* Mn-Pd compound Mn3Pd7 (C2/m, #12), ↑↓↑↓ spin stacking of (010) planes: BEEF-vdW net moment 0.00 μB per atom
* RhGa (P213), -2% biaxial strain in the (001) plane: r2SCAN energy relative to the unstrained cell 11.27 meV/atom, mean in-plane stress, positive in tension -6.462 GPa